DFT results

LDA run on a bilayer of α-In2Se3-type In2S3 (fourfold side down) on α-In2Se3-type In2S3 (fourfold side up) in AcBbA BcCaB stacking, under a vertical pressure of 2 GPa, sites lettered from the bottom, anions in capitals (remark: not checked against measurements; a layer's own planes slip at some shifts, so it may keep its form only by symmetry) finished: perpendicular distance between facing atomic planes of neighbouring layers = 2.581 angstrom, electrostatic potential of the top vacuum region relative to the bottom one = 12.0 mV, interlayer shear mode of rigid layers = 22.3 cm⁻¹, rigid-layer breathing mode frequency = 38.0 cm⁻¹, difference in mean electrostatic potential at the atomic sites (upper layer minus lower) = 11.4 mV